With evGW0 from PBE, we obtain for orthorhombic CsAg₂BS₃ (Pmmn, no. 59) an Eg^dir (evGW₀) of 2.45 eV.
Calculations on cubic Rh₂ZrAl (Fm-3m, no. 225) with r2SCAN yield a ρ of 8.62 g/cm³, an energy relative to competing phases of 20 meV per atom, a crystal binding energy relative to isolated atoms of 6.06 eV per atom and a D(EF) of 0.77 per eV per atom.